1. RhIrBiSb (P3m1): PBEsol density 13.00 g/cm³, states at Fermi level 0.56 per eV per atom
2. monoclinic Rb₂Pd₂PbSn (Pm, monoclinic): PBEsol density 6.24 g/cm³, states at Fermi level 0.24 per eV per atom
3. LaCuO3 (R-3c): PBEsol density 7.38 g/cm³, states at Fermi level 0.28 per eV per atom
4. monoclinic Ba₃Hg₃Si₂O₈ (C2/m, monoclinic): r2SCAN+rVV10 density 5.96 g/cm³, energy above competing phases 134 meV/atom, cohesive energy 4.99 eV/atom
5. rhombohedral PbInSe₂ (R3̄m, rhombohedral): r²SCAN density 7.35 g/cm³, energy above competing phases 112 meV/atom, cohesive energy 3.13 eV/atom, states at Fermi level 0.53 per eV per atom
6. Li4CdB4 (P-3m1): r²SCAN density 2.71 g/cm³, energy above competing phases 57 meV/atom, cohesive energy 3.76 eV/atom, states at Fermi level 0.15 per eV per atom
7. tetragonal TiNb₂O₃ (P4/mmm, tetragonal): r²SCAN density 6.47 g/cm³, energy above competing phases 20 meV/atom, cohesive energy 6.75 eV/atom, states at Fermi level 0.20 per eV per atom
8. Tl3TaSe4 (I-43m): r2SCAN+rVV10 density 7.55 g/cm³, energy above competing phases -40 meV/atom, cohesive energy 3.95 eV/atom
9. tetragonal RbClF₂ (P4/mmm, tetragonal): r2SCAN+rVV10 density 3.10 g/cm³, energy above competing phases 10 meV/atom, cohesive energy 2.82 eV/atom
10. MgPdPt (Cmmm): r²SCAN density 11.76 g/cm³, energy above competing phases 8 meV/atom, cohesive energy 4.48 eV/atom, states at Fermi level 0.44 per eV per atom
11. tetragonal Cs₂HgO₂ (I4/mmm, tetragonal): r²SCAN density 5.83 g/cm³, energy above competing phases -238 meV/atom, cohesive energy 2.66 eV/atom
12. tetragonal Rb₂PtCl₄F₂ (I4/mmm, tetragonal): r2SCAN+rVV10 density 4.20 g/cm³, energy above competing phases 43 meV/atom, cohesive energy 3.45 eV/atom
13. rhombohedral ordered In₀.₅Al₀.₅As (R3m, rhombohedral): optB86b-vdW density 4.70 g/cm³, energy above competing phases 27 meV/atom
14. NaGeP (R3m): r2SCAN+rVV10 density 3.24 g/cm³, energy above competing phases 25 meV/atom, cohesive energy 3.25 eV/atom
15. cubic Cs₂KAsCl₆ (Fm3̄m, cubic): r2SCAN+rVV10 density 3.11 g/cm³, energy above competing phases 32 meV/atom, cohesive energy 3.13 eV/atom
16. tetragonal NaIn₂Pb (P4/mmm, tetragonal): PBE density 6.89 g/cm³, energy above competing phases 3 meV/atom, cohesive energy 2.26 eV/atom, states at Fermi level 0.40 per eV per atom
17. monoclinic LaAcC₄ (C2/m, monoclinic): r²SCAN density 6.34 g/cm³, energy above competing phases 5 meV/atom, cohesive energy 6.60 eV/atom, states at Fermi level 0.32 per eV per atom
18. PbCrSe2 (Cmcm): r²SCAN density 6.58 g/cm³, energy above competing phases 157 meV/atom, cohesive energy 3.39 eV/atom
19. LuNiOsH6 (R3m): r²SCAN density 8.98 g/cm³, cohesive energy 3.76 eV/atom
20. SnS2 (I41/amd): r2SCAN+rVV10 density 4.11 g/cm³, energy above competing phases 220 meV/atom, cohesive energy 3.51 eV/atom [measured: SnS2 (P-3m1): cohesive energy = 3.49 eV per atom (heats of formation); SnS2 (berndtite, P-3m1): density = 4.5 g/cm³ (synthetic)]
21. trigonal Cs₄Na₃Ac₇O₁₄ (P3m1, trigonal): r²SCAN density 6.68 g/cm³, energy above competing phases 40 meV/atom, cohesive energy 5.24 eV/atom
22. ZnAs (F-43m): r2SCAN+rVV10 density 5.36 g/cm³, energy above competing phases 242 meV/atom, cohesive energy 2.33 eV/atom, states at Fermi level 0.63 per eV per atom
23. cubic Pd₂AlSi (Fm3̄m, cubic): PBEsol density 8.02 g/cm³, states at Fermi level 0.32 per eV per atom
24. tetragonal ZnGa₂TiN₄ (I4̄2m, tetragonal): r²SCAN density 5.49 g/cm³, energy above competing phases 41 meV/atom, cohesive energy 4.69 eV/atom
25. wurtzite MgS (P63mc): r²SCAN density 2.06 g/cm³, energy above competing phases 22 meV/atom, cohesive energy 3.99 eV/atom [measured: MgS (Fm-3m): cohesive energy = 4 eV per atom (from formation heats); MgS (cubic, Fm-3m): density = 2.68 g/cm³ (theoretical density)]
26. triclinic Hg₈Sb₃O₄F₁₅ (P1̄, triclinic): r²SCAN density 7.04 g/cm³, energy above competing phases 37 meV/atom, cohesive energy 2.88 eV/atom
27. cubic In₂HfCl₆ (Fm3̄m, cubic): r2SCAN+rVV10 density 4.26 g/cm³, energy above competing phases -52 meV/atom, cohesive energy 3.91 eV/atom
28. rhombohedral BN (R3m, rhombohedral): optB86b-vdW density 2.31 g/cm³ [measured: BN (zincblende, F-43m): density = 3.45 g/cm³ (298 K)]
29. monoclinic NbIO₂F₄ (C2, monoclinic): r2SCAN+D4 density 4.27 g/cm³, energy above competing phases 50 meV/atom
30. RbLuI3 (P63/mmc): r2SCAN+rVV10 density 5.34 g/cm³, energy above competing phases 108 meV/atom, cohesive energy 3.37 eV/atom, states at Fermi level 0.34 per eV per atom
31. tetragonal ZnPt(CN)₄ (P4₂/mcm, tetragonal): r2SCAN+rVV10 density 3.20 g/cm³, energy above competing phases 269 meV/atom, cohesive energy 5.66 eV/atom
32. trigonal ScBe₂P₂ (P3̄m1, trigonal): PBE density 2.94 g/cm³, energy above competing phases 0 meV/atom, cohesive energy 4.45 eV/atom, states at Fermi level 0.31 per eV per atom